Calculated properties

4H-SiC, Be substituting for C, 4H polytype, charge +1, spin 3/2, on the quasi-cubic site of C, about C3v symmetry, nucleus: Si with 3 C at 1.87 Å and 1 Be at 2.10 Å, 2.1 Å from the atom with the most spin, mean of 3 alike / DD-PBE0 on HSE06 geometries (remark: this charge is never the stable one) / atomic spin population (Voronoi partitioning): 0.211 electrons
monoclinic HfO2 [P2_1/c], complex of F substituting for O and Ba substituting for Hf, charge 0, spin 1/2, on the O site with 3 Hf at a mean 2.08 Å, about C1 symmetry, nucleus: Hf with 8 O at 2.04 to 2.88 Å, 2.16 Å from the atom with the most spin / PBEsol on HSE06 geometries (remark: this charge is never the stable one) / atomic spin population (Voronoi partitioning): -0.005 electrons